Calculated properties

- m-HfO2, interstitial Ti atom, charge -1, spin 1/2, about C1 symmetry, nucleus: Hf with 7 O at 2.10 to 2.28 Å and 1 Ti at 2.58 Å, 2.58 Å from the atom with the most spin: HSE06 (remark: hardly checked against measurements for such a metal; the orbital term is left out, and may be large; the isotropic part lacks core polarization) isotropic hyperfine coupling constant of ¹⁷⁷Hf 81.9 MHz, b(¹⁷⁷Hf) in A∥ = a + 2b 11.6 MHz